We ran PBEsol on r²SCAN geometries on Zn migration by the vacancy mechanism in NiSi in Pnma (on Si's site, paired with a vacancy of Si, axes b < a < c) (remark: not checked against measurements) and found that its binding energy of the solute–vacancy pair (positive values mean binding) is -0.11 eV.
When dimethylaluminium chloride on Ge(110) terminated by one H per top-layer Ge atom (intact molecule, surface coverage 0.74 nm^-2) is calculated with r²SCAN+rVV10, the distortion energy of the surface on adsorption is 0.04 eV, the energy cost of distorting the adsorbate from its free geometry to its adsorbed geometry is 0.11 eV, the interaction energy between the deformed adsorbate and the deformed surface is -0.70 eV and the E_ads,nl (nonlocal dispersion part of the adsorption energy) is -0.26 eV.